According to HSE06 hybrid DFT, Be on Si's site next to Be on Si's site in 4H-SiC (P63mc) (in its lowest form at each charge) (remark: the pair may not be bound; not checked against measurements) has a lowest principal value of the elastic dipole tensor for q = -2, E<sub>F</sub> = E<sub>VBM</sub> (positive = expansive) of -10.5 eV, an intermediate principal value of the force dipole tensor (elastic dipole, positive for dilation of the crystal) in the -2 charge state, E<sub>F</sub> at the valence band top of 0.0 eV and a maximum eigenvalue of the elastic dipole tensor P<sub>ij</sub> for q = -2 and E<sub>F</sub> = E<sub>VBM</sub> (positive = expansive) of 7.7 eV.
According to HSE06 hybrid DFT, a Mg<sub>Hf</sub>-Mg<sub>Hf</sub> pair in HfO<sub>2</sub> (hafnium oxide) (Pca2<sub>1</sub>, no. 29) (global-minimum configuration found for each charge state) (remark: not checked against measurements) has a lowest principal value of the elastic dipole tensor for q = -2, E<sub>F</sub> = E<sub>VBM</sub> (positive = expansive) of -2.2 eV, an intermediate principal value of the force dipole tensor (elastic dipole, positive for dilation of the crystal) in the -2 charge state, E<sub>F</sub> at the valence band top of 9.3 eV and a maximum eigenvalue of the elastic dipole tensor P<sub>ij</sub> for q = -2 and E<sub>F</sub> = E<sub>VBM</sub> (positive = expansive) of 13.3 eV.